An Er substitutional on Gd (Er_{Gd}) in GdVO4 (gadolinium vanadium oxide) (space group I4_1/amd, No. 141) (site fraction 1/6) was studied in B1WC, where its calculated occupied-unoccupied gap equals 2.818 eV, its net spin magnetic moment per cell equals 38 Bohr magnetons and its maximum local spin moment equals 6.830 Bohr magnetons.
A C substitutional on N (C_{N}) (next to 4 Sc and 2 Y) in YSc2N3 (yttrium scandium nitride) (space group Pmmn, No. 59) (2.78% C-doped) was studied in optPBE-vdW, where its calculated occupied-unoccupied gap equals 0.000 eV.
Within DFT-PBEsol, a S substitutional on Sb (S_{Sb}) (site 7 of 7) in In4Al3Sb7 (indium aluminum antimonide) (space group Cm, No. 8) (site fraction 1/21) is found to have a calculated occupied-unoccupied gap of 0.000 eV.
Pb substituting for Sn (site 3 of 3) in SnSiGe2 (space group Pmm2) (25% Pb) was studied in hybrid DFT (HSE06), where its calculated occupied-unoccupied gap equals 0.167 eV.
TaNbAsP (space group P1, No. 1) was studied in rev-vdW-DF2, where its calculated occupied-unoccupied gap equals 0.000 eV.
Ga substituting for Mg in MgVO3 (space group Cmcm) (1 in 6) was studied in hybrid DFT (HSE06), where its calculated occupied-unoccupied gap equals 1.681 eV, its net spin magnetic moment per cell equals 7 Bohr magnetons and its maximum local spin moment equals 1.514 Bohr magnetons.
A Se substitutional on P (Se_{P}) in CdSnP2 chalcopyrite (site fraction 1/16) was studied in optB86b-vdW, where its calculated occupied-unoccupied gap equals 0.000 eV.
A neutral As vacancy defect (Vac_{As}) (site 3 of 3) in Ga3As2Sb (space group P-4m2, No. 115) (24-site supercell) was studied in DFT (LDA), where its calculated occupied-unoccupied gap equals 0.000 eV.
Within DD-RSH-CAM, a Br substitutional on Se (Br_{Se}) in KLi2SbSe4 (space group I-42m, No. 121) (site fraction 1/16) is found to have a calculated occupied-unoccupied gap of 1.333 eV, a net spin magnetic moment per cell of 1 Bohr magnetons and a maximum local spin moment of 0.279 Bohr magnetons.
Within HSE06+D3(BJ), an Ag substitutional on Pb (Ag_{Pb}) in alpha-PbO (space group P4/nmm, No. 129) (12.5% Ag-doped) is found to have a calculated occupied-unoccupied gap of 1.487 eV, a net spin magnetic moment per cell of 1 Bohr magnetons and a maximum local spin moment of 0.429 Bohr magnetons.
A Cl substitutional on C (Cl_{C}) (2-fold site) in Mg2C3 (magnesium carbide) (space group P2_1/c, No. 14) (site fraction 1/18) was studied in DFT (r2SCAN), where its calculated occupied-unoccupied gap equals 0.578 eV.
Within DFT-PBEsol, a Bi substitutional on Pb (Bi_{Pb}) (site 2 of 2) in Pb3SnSe4 (lead tin selenide) (space group Cmmm, No. 65) (16.7% Bi-doped) is found to have a calculated occupied-unoccupied gap of 0.000 eV.
A neutral P vacancy defect (Vac_{P}) (site 2 of 3) in In2PAs (space group Pmm2, No. 25) (32-site supercell) was studied in r2SCAN+D4 (remark: doubtful: the moment doesn't fit the electron count, so bands are partly filled on this k-mesh), where its calculated occupied-unoccupied gap equals 0.000 eV.
Within hybrid DFT (HSE06), Cd substituting for Ga (3-fold site) in Ga2B5N6As (space group Cm) (1 in 6) (remark: doubtful: a missing or small moment may come from starting with too little spin, or none) is found to have a calculated occupied-unoccupied gap of 0.000 eV.
Within DD-PBE0, a neutral Zn vacancy defect (Vac_{Zn}) in Zn2TiO4 (zinc titanium oxide) (space group Fd-3m, No. 227) (28-site supercell) is found to have a calculated occupied-unoccupied gap of 0.000 eV, a net spin magnetic moment per cell of 2 Bohr magnetons and a maximum local spin moment of 0.195 Bohr magnetons.
Within hybrid DFT (HSE06), a Ta substitutional on Pt (Ta_{Pt}) in PtN2 (platinum nitride) (space group Pa-3, No. 205) (site fraction 1/8) is found to have a calculated occupied-unoccupied gap of 0.437 eV, a net spin magnetic moment per cell of 1 Bohr magnetons and a maximum local spin moment of 0.661 Bohr magnetons.
An Au substitutional on Si (Au_{Si}) in ilmenite-type ZnSiO3 (site fraction 1/8) was studied in DD-r2SCANH, where its calculated occupied-unoccupied gap equals 3.527 eV, its net spin magnetic moment per cell equals 1 Bohr magnetons and its maximum local spin moment equals 0.398 Bohr magnetons.
Within BEEF-vdW, In6Ga12As17Te (space group R3m) is found to have a calculated occupied-unoccupied gap of 0.000 eV.
Within DFT-PBEsol, As substituting for S (site 4 of 4) in W3MoS4Se2Te2 (space group P3m1) (1 in 16) is found to have a calculated occupied-unoccupied gap of 0.000 eV.
Within hybrid DFT (HSE06), a W substitutional on Cu (W_{Cu}) in chalcopyrite-type CuPN2 (site fraction 1/8) is found to have a calculated occupied-unoccupied gap of 0.000 eV.
A Br substitutional on Te (Br_{Te}) (site 1 of 3) in Ag8SeTe3 (space group P1, No. 1) (site fraction 1/6) was studied in DFT (r2SCAN), where its calculated occupied-unoccupied gap equals 0.000 eV.
Within mBEEF, a Ti substitutional on Sc (Ti_{Sc}) (site 3 of 5) in Sc5InGaN7 (scandium indium gallium nitride) (space group R3m, No. 160) (20% Ti-doped) is found to have a calculated occupied-unoccupied gap of 0.000 eV.
Within HSE12s, Ba2OsHO6 (space group Cm) (remark: not the ground state) is found to have a calculated occupied-unoccupied gap of 1.673 eV and a maximum local spin moment of 0.467 Bohr magnetons.
A Sb substitutional on Hg (Sb_{Hg}) in HgGaAlS3Se (space group P1, No. 1) (site fraction 1/5) was studied in hybrid DFT (HSE06), where its calculated occupied-unoccupied gap equals 1.044 eV, its net spin magnetic moment per cell equals 1 Bohr magnetons and its maximum local spin moment equals 0.318 Bohr magnetons.
A Cd substitutional on Ge (Cd_{Ge}) (6-fold site) in Al6Ge5 (aluminum germanide) (space group R-3c, No. 167) (site fraction 1/20) was studied in hybrid DFT (HSE06), where its calculated occupied-unoccupied gap equals 0.081 eV.
A Sb substitutional on Mg (Sb_{Mg}) in MgAl2O4 (magnesium aluminum oxide) (space group Cmcm, No. 63) (site fraction 1/10) was studied in evGW0@r2SCAN, where its calculated occupied-unoccupied gap equals 3.038 eV.
Within hybrid DFT (HSE06), a neutral Si vacancy (site 2 of 3) in GeSi5C5Sn (space group P2) (24-atom cell) is found to have a calculated occupied-unoccupied gap of 0.000 eV.
A neutral In vacancy defect (Vac_{In}) in InGa3AsSb3 (space group Pmm2, No. 25) (32-site supercell) was studied in SG4, where its calculated occupied-unoccupied gap equals 0.000 eV.
A neutral Ge vacancy defect (Vac_{Ge}) (site 1 of 9) in Ge9Si5 (space group Cm, No. 8) (42-site supercell) was studied in hybrid DFT (HSE06) (remark: doubtful: the moment doesn't fit the electron count, so bands are partly filled on this k-mesh), where its calculated occupied-unoccupied gap equals 0.000 eV, its net spin magnetic moment per cell equals 0.500 Bohr magnetons and its maximum local spin moment equals 0.127 Bohr magnetons.
Within optB88-vdW, Ge at a substitutional site (Ge_{Se}) in gray Se (5.56% Ge-doped) is found to have a calculated occupied-unoccupied gap of 0.000 eV.
F substituting for S (next to 2 Hf and 1 Zr) in a sheet of HfZrS2Se2 (1 in 12) was studied in hybrid DFT (HSE06), where its calculated occupied-unoccupied gap equals 0.000 eV.
Within DFT-PBEsol, Li substituting for Si (site 4 of 8) in 24R-SiC (space group R3m) (3.12% Li) is found to have a calculated occupied-unoccupied gap of 0.000 eV.